Simulation summary

r2SCAN run on AlInMnCrTi4 in R3m, (10-14) slab finished: surface energy = 1.89 J/m²
r2SCAN+rVV10 run on gallium selenide in I-4, (001) slab finished: surface energy = 0.50 J/m²
PBEsol+DMFT at 600 K with a fixed double counting, paramagnetic run on Pd5VS in P4/mmm, double counting: fixed, bands: pbesol, kelvin: 600 finished: DMFT-calculated electronic gap of the paramagnet = 0.0 eV, largest long-lived local moment along one axis in paramagnetic DMFT = 2.06 μ_B, largest instantaneous local magnetic moment along one axis from DMFT = 2.56 μ_B
r2SCAN run on Sc2LiS3 in P-3m1, (10-12) slab finished: surface energy = 0.56 J/m²
r2SCAN+U run on MnFeF6 in C2/c finished: D_calc = 3.71 g/cm^3, formation energy ΔE_cp relative to the most competing phases = 15 meV/atom
HSE06 run on AlBeBON2 in R3m finished: calculated minimum direct band gap = 7.94 eV
r2SCAN+rVV10 run on TaSc2MgS6 in Imma finished: calculated minimum direct band gap = 0.44 eV
r2SCAN+rVV10 run on Zr2PON in P3m1 finished: D_calc = 5.64 g/cm^3, formation energy ΔE_cp relative to the most competing phases = 34 meV/atom, cohesion energy = 6.89 eV per atom
r2SCAN+U run on MnLa2SrO6 in P21 finished: D_calc = 5.85 g/cm^3
HSE06 run on Cd2SeI2 in Cmc21 finished: calculated minimum direct band gap = 2.46 eV, calculated band gap with SOC = 2.18 eV
r2SCAN run on CuZn2O3 in P-4m2 finished: largest atomic magnetic moment = 0.59 μ_B, magnetization = 0.00 T, E(lowest non-FM order) − E(FM) = -42 meV per magnetic atom
PBEsol run on HgAu3V10Nb2 in Pmmm, (221) slab finished: surface energy = 2.37 J/m²